MgZr2Ni2 (space group P4/mbm, tetragonal) | r²SCAN | width of the hyperbolic region 0.00 eV | average interband contribution to Im(ε) in the 800–2500 nm range 44
KAgReCl6 (space group P-31c, trigonal) | HSE | computed smallest direct gap 2.92 eV
Na2Ni(C5O5)2·6H2O (space group P-1) | HSE | computed smallest direct gap 2.69 eV
C2H4CuN8O2 (space group P-1) | r2SCAN+rVV10 | E_above_hull 280 meV atom⁻¹ | energy of cohesion 4.43 eV/atom | density 2.45 g cm⁻³
Cs2PdPu3O12 (space group R-3, rhombohedral) | r2SCAN+U | local magnetic moment on Pd 0.05 μ_B | local magnetic moment on Pu 1.97 μ_B
C13H14N4O5 (space group P-1, triclinic) | r2SCAN+rVV10 | E_above_hull 383 meV atom⁻¹ | energy of cohesion 4.77 eV/atom | density 1.60 g cm⁻³
AgRh2S4 (space group Fd-3m, cubic) | r²SCAN | highest-frequency S NQR line 0.372 MHz
KAg2(SeO3)2 (space group P-1, triclinic) | r²SCAN | O 2p orbital occupancy per atom 4.9 | oxygen 2p band centre (filled states only, valence band top at zero) -3.27 eV
Sc3Zn8 (space group Immm, orthorhombic) | r²SCAN | reflectance trough wavelength 500 nm | reflectivity at the bottom of the spectral dip 44 %
NiPd2As2 (space group Ibam, orthorhombic) | r²SCAN | imaginary part of the interband dielectric function at 3 eV 14 | imaginary part of the interband dielectric function at 5 eV 6.7
Eu(HF)(BF4)2F (space group P21/m, monoclinic) | r²SCAN | electron effective mass along the b axis 12 m₀
NaAcRuH6 (space group P3m1, trigonal) | r²SCAN | conduction-band effective mass parallel to the ab plane 0.67 m₀ | electron effective mass m_e* along the c direction 0.83 m₀
Hf5In2 (space group C2/m) | r²SCAN | unscreened intraband plasma energy 2.95 eV | minimum Drude plasma frequency over polarization directions 2.33 eV | energy of the lowest plasmon mode 14.59 eV | solar absorptance at zero transmittance 43 % | T_vis of a 10 nm film 23 % | width of the hyperbolic region 0.00 eV
NbSeBr3 (space group P2/c) | r2SCAN+rVV10 | formation energy per atom -0.99 eV/atom
SmMn6Ge6 (space group P6/mmm, hexagonal) | r²SCAN | average Bader volume per Sm atom 16.4 Å^3 | average Bader volume per Mn atom 11.9 Å^3 | average Bader volume per Ge atom 17.4 Å^3
Zr3SnO4F6 (space group Fm-3m) | r²SCAN | splitting of the top two valence bands 2.14 eV
SrNiC2 (space group Amm2, orthorhombic) | r²SCAN | K_0 108 GPa
K11Cd2Sb5 (space group P-1) | r2SCAN+rVV10 | computed direct gap E_g,dir with spin-orbit coupling included 0.91 eV
Bi2NiTiO6 (space group R3, rhombohedral) | HSE | computed band gap 3.76 eV
Nd2AlO3N (space group I4mm, tetragonal) | r2SCAN shifted to the HSE06 gap | static refractive index n(0) 2.26 | optical dielectric constant 5.09 | n(589 nm) 2.41 | Δn(λ → ∞) 0.009 | optical anisotropy Δn (589 nm) 0.137 | optical absorption edge at 1 μm⁻¹ (direct transitions only) 2.13 eV
MgCdCo2F8 (space group Cmmm, orthorhombic) | r2SCAN+U | avg. Bader charge (Mg) 1.80 e | avg. Bader charge (Cd) 1.52 e | avg. Bader charge (Co) 1.56 e | avg. Bader charge (F) -0.80 e
YAg(SO4)2 (space group P21/m, monoclinic) | r²SCAN | average Bader volume per Ag atom 20.3 Å^3 | average Bader volume per Y atom 12.3 Å^3 | average Bader volume per S atom 3.4 Å^3 | average Bader volume per O atom 15.0 Å^3
C20H20N10NiO2S4 (space group P-1, triclinic) | r2SCAN+rVV10 | average volume per atom 10.1 Å^3/atom
Fe2Ru2Ir5 (space group C2/m, monoclinic) | r²SCAN | Fermi-level density of states 0.75 per eV per atom